Sb5As3Se12 in Pm, no. 6
functional: r2SCAN+D3(BJ)
harmonic mean of the directional hole effective masses: 0.759 mₑ
Sb2Se3–As2Se3 mixing energy (Pnma endmembers as reference): 12.59 meV per atom

SrCa2Te3 in P-3m1, no. 164
functional: GGA-PBEsol
harmonic mean of the directional hole effective masses: 0.311 mₑ
Hill-averaged shear modulus GH: 24.05 GPa
Young's modulus (Voigt–Reuss–Hill average): 59.82 GPa
elastic constant C11: 68.91 GPa
elastic constant C12: 20.27 GPa

Na3Sr3AsSb2 in P-62m
functional: mBJ
harmonic mean of the directional hole effective masses: 0.345 mₑ

Rb2ZnAsH in P2_1/m, no. 11
functional: DFT-LDA
remark: doubtful
harmonic mean of the directional hole effective masses: 1.804 mₑ